Computed values

| Crystal | Space group | Theory | Shear modulus (Hill average) [GPa] | Young's modulus (Hill average) [GPa] | Highest zone-centre vibration of the computed cell [cm⁻¹] | Energy of mixing from HfRuB and HfCoB in the P-62m structure [meV/atom] |
|---|---|---|---|---|---|---|
| Hf3CoRu2B3 | Amm2 | SevenNet-0 (machine-learned potential) | 68.46 | 186.0 | 487.5 | 13.26 |